compound; method; remark; log10(k∞,max/s⁻¹) at 200 °C; log10(k∞,max/s⁻¹) at 300 °C; log10(k∞,max/s⁻¹) at 400 °C
gas-phase reaction Si(nPr)(OMe)3 → Si(nPr)(OMe)2 + OMe; a collision-limit estimate on r2SCAN-D4//PBE0-D3(BJ); not checked against measurements; -32.8; -23.6; -17.2